Simulation summary

an O vacancy with added S near the interface of amorphous SiO2 on amorphous InGaZnO4, 1.3 Å into the amorphous InGaZnO4 from interface 1 | HSE06 hybrid DFT (remark: one site in one model; a metastable level; the glass itself may hold the carrier; includes a wider rearrangement of the stack; an unsure charge correction; this method missed its lab check) | +4/+3 trap level above the valence band edge of amorphous InGaZnO4: 2.43 eV